Simulation summary

UPdPt4 (F-43m, #216) / SevenNet-l3i5 (machine-learned potential) / atomic volume 17.6 Å³/atom
BaSr2Ti3O9 (P-3m1, #164) / SevenNet-l3i5 (machine-learned potential) / atomic volume 12.6 Å³/atom
Ni6Al5Pb (Cmmm, #65) / r²SCAN+rVV10 / atomic volume 12.6 Å³/atom
HgRhF6 (R-3, #148) / PBEsol / atomic volume 14.0 Å³/atom